{"compound": "monoclinic SrW2O6", "space_group": "C2/m, no. 12", "method": "r²SCAN+U", "remark": "without scattering by spins", "lattice thermal conductivity along the a axis at 300 K from the Boltzmann transport equation with r2SCAN+U [W m⁻¹ K⁻¹]": 5.19, "lattice thermal conductivity along the b axis at 300 K (BTE, r2SCAN+U) [W m⁻¹ K⁻¹]": 5.80, "κph ∥ c (300 K, BTE, r2SCAN with Hubbard U) [W m⁻¹ K⁻¹]": 3.06, "maximum directional κL at 300 K from the r2SCAN+U phonon Boltzmann transport equation [W m⁻¹ K⁻¹]": 5.80, "average κL at 300 K without isotope scattering (r2SCAN+U, phonon BTE) [W m⁻¹ K⁻¹]": 4.71}
{"compound": "cubic Sc6FeAl2", "space_group": "Fm-3m, no. 225", "method": "r²SCAN", "ΔEf [eV/atom]": -0.1}
{"compound": "rhombohedral Bi3MgO6", "space_group": "R-3, no. 148", "method": "r²SCAN, for the best-conducting or the mean polarisation", "remark": "above a zero of ε1 at 0.70 eV that is too damped to count", "ħω_p of the lowest plasmon (most conductive polarisation or polarisation average) [eV]": 10.02}
{"compound": "cubic MnFe3", "space_group": "Pm-3n, no. 223", "method": "r²SCAN", "modulus of rigidity [GPa]": 93, "Young's modulus [GPa]": 227}
{"compound": "tetragonal Rb2NiO2", "space_group": "I4/mmm, no. 139", "method": "r²SCAN+U", "calculated density [g/cm³]": 3.85, "E_hull (compound itself excluded from the hull) [meV/atom]": -57}
{"compound": "orthorhombic Np2Ni3Si5", "space_group": "Ibam, no. 72", "method": "r²SCAN", "net magnetic moment μ [μB per atom]": 0.0}
{"compound": "orthorhombic Y6CdTl5 (132)", "space_group": "Cmmm, no. 65", "method": "r²SCAN", "γ_surf [J m-2]": 0.9}
{"compound": "rhombohedral Gd3YO6", "space_group": "R-3, no. 148", "method": "Boltzmann equation in r²SCAN", "remark": "without scattering by spins", "highest-to-lowest directional ratio of lattice thermal conductivity κl at 300 K obtained by solving the BTE with r2SCAN force constants": 1.10, "smallest eigenvalue of the κL tensor at 300 K (r2SCAN-BTE) [W m⁻¹ K⁻¹]": 9.52, "isotropic average of the lattice thermal conductivity at 300 K at the r2SCAN level [W m⁻¹ K⁻¹]": 10.13}